Calculated properties

According to HSE06 hybrid DFT, Hf2CuGa (Fm-3m) has a calculated band gap of 0.00 eV.